* wurtzite AlN in P63mc, S on N's site next to Zr on Al's site, charge 0, spin 1, about C3v symmetry, nucleus: Al with 4 N at 1.83 to 1.91 Å, 3.2 Å from the atom with the most spin, mean of 6 alike: HSE06 (remark: the isotropic part lacks core polarization) isotropic component of the aluminum-27 hyperfine interaction 3.32 MHz, axial part b of the aluminum-27 hyperfine interaction (A∥ = A_iso + 2b) -0.54 MHz
* α-alumina, Co interstitial, charge 0, spin 1/2, about C1 symmetry, nucleus: Al with 6 O at 1.89 to 1.95 Å, 2.31 Å from the atom with the most spin: r²SCAN on HSE06 geometries (remark: this charge is never the stable one; the isotropic part lacks core polarization) isotropic component of the aluminum-27 hyperfine interaction -13.0 MHz, axial part b of the aluminum-27 hyperfine interaction (A∥ = A_iso + 2b) 1.24 MHz